At the hybrid DFT (HSE06) level, Ag2MnBr6 [Pnnm] shows a maximum absolute site-projected moment within Mn spheres of 4.43 μB, a maximum absolute site-projected moment within Ag spheres of 0.25 μB and a maximum absolute site-projected moment within Br spheres of 0.18 μB.

According to hybrid DFT (HSE06), Mg2ZnSe2S [Cmc21] has a theoretical Eg^dir of 3.54 eV and a theoretical band gap with SOC of 3.47 eV.

At the DFT (r2SCAN) level, V2NiSi [P4/mmm] shows an electronic DOS at the Fermi energy of 0.60 per eV per atom.

At the DFT (r2SCAN) level, V6AlSb [Pm-3] shows an interband part of Im ε(ω) at a photon energy of 0.5 eV of 78, an interband part of Im ε(ω) at a photon energy of 0.75 eV of 60, an interband part of Im ε(ω) at a photon energy of 1 eV of 49, an interband part of Im ε(ω) at a photon energy of 1.25 eV of 37, an interband part of Im ε(ω) at a photon energy of 1.5 eV of 31 and an interband part of Im ε(ω) at a photon energy of 2 eV of 30.

According to DFT (r2SCAN), ScCo6Al5 [Cmmm] has a G of 119 GPa, an elastic modulus (E) of 286 GPa, a Poisson's ratio ν of 0.20, a theoretical density of 6.15 g/cm3, a modulus of hydrostatic compression of 156 GPa and a universal anisotropy index A^U of 0.10.

At the r2SCAN+U level, CoGeRuO6 [P-31c] shows a formation energy per atom of -1.33 eV atom⁻¹.

According to DFT (r2SCAN), BaMg6Au4 [P-6m2] has an electronic DOS at the Fermi energy of 0.49 per eV per atom.

At the DFT (r2SCAN) level, ordered Rb0.5Na0.5CuF4 [I-4] shows an energy separation ΔE to the next valence band of 0.00 eV.

According to DFT (r2SCAN), D03 LaMg3 has an unscreened Drude ħω_p of 4.13 eV, a lowest volume plasmon energy Ep of 10.85 eV, an interband absorption onset energy of 0.41 eV, a total solar absorptance of an opaque surface of 41 %, a visible light transmission (VLT) through a 10 nm film of 16 % and an interband ε2 averaged over 800–2500 nm of 19.

According to DFT (r2SCAN), IrPd2Zn3 [P4/mmm] has an electronic DOS at the Fermi energy of 0.22 per eV per atom.

According to DFT (r2SCAN), Pt3Ge [C2/m] has a volume-specific absorption cross-section σ_abs/V of a small sphere in H₂O (400–700 nm) of 10 μm²/μm³ and a volume-specific absorption cross-section σ_abs/V of a small sphere in H₂O (700–1350 nm) of 3.0 μm²/μm³.

According to r2SCAN+rVV10, C4H14Li2O12P4 [C2/c] has an effective mass of holes at an angle of 6° to [10−1] of 2.9 m_0, a hole effective mass along the b axis of 3.2 m_0 and an effective mass of holes at 21° to the ab-plane normal of 8.3 m_0.